Calculated properties

Compound	Symmetry	Theory	Frequency of the lowest Γ-point optical mode (negative values denote imaginary frequencies) [cm-1]
SrPbTi2O6	Fm-3m, No. 225	DFT (PBEsol)	-122.9